CsLiO4S (P63), neutral S monovacancy, 28-atom cell, chemical potentials of the pure elements / r2SCAN+D3(BJ) (remark: doubtful: it includes the strain energy of another functional's geometry) / formation enthalpy: 14.16 eV
N2TaW (Pmm2), neutral H in an interstitial position, 32-atom cell, chemical potentials of the pure elements / r2SCAN+rVV10 (remark: doubtful: it includes the strain energy of another functional's geometry) / formation enthalpy: 1.79 eV
GaIn2N3 (P3m1), neutral In on the Ga site (site 2 of 2), 36-atom cell, chemical potentials of the pure elements / PET-OMat-S (machine-learned potential) / formation enthalpy: 0.63 eV
As2Ga6InSb5 (R3m), neutral As on the Sb site (site 2 of 5), 42-atom cell, chemical potentials of the pure elements / r2SCAN / formation enthalpy: -0.31 eV
In2SeTe (Pmn21), neutral Se on the Te site (site 1 of 2), 32-atom cell, chemical potentials of the pure elements / r2SCAN+rVV10 (remark: doubtful: it includes the strain energy of another functional's geometry) / formation enthalpy: -0.39 eV
Al2Mo (P4/mmm), neutral O in an interstitial position, 36-site supercell, μ_Al at the Al-rich limit / r2SCAN / formation enthalpy: -3.24 eV
LaO3Y (P3m1), neutral O monovacancy (site 3 of 9), 45-atom cell, chemical potentials of the pure elements / PBE (remark: doubtful: it includes the strain energy of another functional's geometry) / formation enthalpy: 5.97 eV
hcp Al, neutral Al self-interstitial, 72-atom cell, chemical potentials of the pure elements / PW91 (remark: doubtful: it includes the strain energy of another functional's geometry) / formation enthalpy: 2.63 eV
KO3Ta (P4/mmm), neutral O monovacancy (site 1 of 2), biaxially strained by -1% in the (001) plane, supercell of 30 atoms, pure-element chemical potentials / PBEsol (remark: doubtful: it includes the strain energy of another functional's geometry) / formation enthalpy: 6.25 eV
WMoS4 (P-6m2), neutral W vacancy, 24-atom cell, from the pure elements / r2SCAN+rVV10 (remark: doubtful: it includes the strain energy of another functional's geometry) / formation enthalpy: 6.53 eV
β-SrSi2 (I41/amd), neutral O interstitial, 30-atom cell, Sr-rich / SevenNet-0 (machine-learned potential) / formation enthalpy: -3.70 eV
GeO8SiZr2 (I-4), neutral O monovacancy (next to 1 Si), 24-atom cell, chemical potentials of the pure elements / MACE-MPA-0 (machine-learned potential) / formation enthalpy: 5.59 eV
GeSi11 (P3m1), neutral H in an interstitial position, 48-site supercell, μ_Si at the Si-rich limit / r2SCAN (remark: doubtful: it includes the strain energy of another functional's geometry) / formation enthalpy: 1.65 eV
HfO4Ti (P21/m), neutral Ti monovacancy, 24-atom cell, chemical potentials of the pure elements / PBE / formation enthalpy: 12.01 eV
Ba3N (P-31m), neutral N monovacancy, 24-site supercell, μ_Ba at the Ba-rich limit / MACE-MPA-0 (machine-learned potential) / formation enthalpy: 0.46 eV
LiPd2Sn (Fm-3m), neutral Sn on the Li site, 32-atom cell, chemical potentials of the pure elements / PET-MAD-S 1.6 (machine-learned potential) / formation enthalpy: 1.56 eV
Li2ZnSi3 (Cm), neutral Li vacancy (10-fold site), 24-atom cell, from the pure elements / PET-OMAD-S (machine-learned potential) / formation enthalpy: 0.94 eV
NaInO2 (R-3m), neutral Na vacancy, 28-atom cell, from the pure elements / PBEsol / formation enthalpy: 4.17 eV
Ge3Si4Sn (Pmm2), neutral Si monovacancy (site 1 of 4), 32-atom cell, chemical potentials of the pure elements / PET-MAD-S 1.6 (machine-learned potential) / formation enthalpy: 3.69 eV
GeO8Ti3 (Cm), neutral O monovacancy (site 4 of 8), 36-atom cell, chemical potentials of the pure elements / MACE-MPA-0 (machine-learned potential) / formation enthalpy: 3.93 eV
Al2AsP (P-4m2), neutral As on the P site, 32-atom cell, chemical potentials of the pure elements / r2SCAN (remark: doubtful: it includes the strain energy of another functional's geometry) / formation enthalpy: 0.16 eV
C8NbSi4Ta3 (I-4m2), neutral Ta monovacancy (site 2 of 2), 32-atom cell, chemical potentials of the pure elements / WC (remark: doubtful: it includes the strain energy of another functional's geometry) / formation enthalpy: 3.34 eV
C4Hf7N4Ti (Pmm2), neutral N self-interstitial, 32-atom cell, chemical potentials of the pure elements / r2SCAN+rVV10 (remark: doubtful: it includes the strain energy of another functional's geometry) / formation enthalpy: 2.84 eV
GeSi3Sn (R3m), neutral Si monovacancy (site 1 of 6), 30-atom cell, chemical potentials of the pure elements / PET-MAD-S 1.6 (machine-learned potential) / formation enthalpy: 3.01 eV
In2SSe (P-3m1), neutral Se monovacancy, 32-atom cell, chemical potentials of the pure elements / PET-MAD-S 1.6 (machine-learned potential) (remark: doubtful: it includes the strain energy of another functional's geometry) / formation enthalpy: 2.59 eV
CdF6Pt (R-3), neutral Cd monovacancy, 32-atom cell, chemical potentials of the pure elements / SevenNet-l3i5 (machine-learned potential) / formation enthalpy: 5.77 eV
Ge, neutral lattice vacancy, 32-atom cell, chemical potentials of the pure elements / GFN1-xTB (tight binding) (remark: doubtful: it includes the strain energy of another functional's geometry) / formation enthalpy: 0.58 eV; vs expt.: Ge (diamond cubic, Fd-3m): vacancy formation energy 2 eV (approximate, charged vacancies, quenching)
Si3As4 (P-43m), neutral H interstitial, 28-atom cell, Si-rich / LDA / formation enthalpy: 1.05 eV
Na2NbO6Ta (R-3), neutral Nb monovacancy, 40-atom cell, chemical potentials of the pure elements / SevenNet-l3i5 (machine-learned potential) / formation enthalpy: 16.55 eV
Al3PAs2 (Cc), neutral As vacancy (site 1 of 2), 36-atom cell, from the pure elements / MACE-MPA-0 (machine-learned potential) / formation enthalpy: 3.47 eV
S3SeWZr (P3m1), neutral S on the Se site, 24-atom cell, chemical potentials of the pure elements / PBE (remark: doubtful: it includes the strain energy of another functional's geometry) / formation enthalpy: -0.53 eV
Hf2Zr2CN3 (P-6m2), neutral N-on-C antisite, 32-atom cell, from the pure elements / RPBE (remark: doubtful: it includes the strain energy of another functional's geometry) / formation enthalpy: -1.70 eV